hybrid DFT (HSE06) run on H_i near the a-ZrO2/a-Al2O3 interface, 1.4 Å into the amorphous Al2O3 from interface 2, bonded to 1 O at charge +1, bonded to 1 Zr at charge -1 (remark: one site in one model; a metastable level; includes a wider rearrangement of the stack; the H stays a proton, with its electrons on the stack's own atoms; its depth differs with its charge; this method missed its lab check) finished: transition level above valence band of amorphous ZrO2 (+1/0) = 4.84 eV, transition level below conduction band of amorphous ZrO2 (+1/0) = 0.22 eV, transition level above valence band of amorphous Al2O3 (+1/0) = 4.49 eV, transition level below conduction band of amorphous Al2O3 (+1/0) = 0.95 eV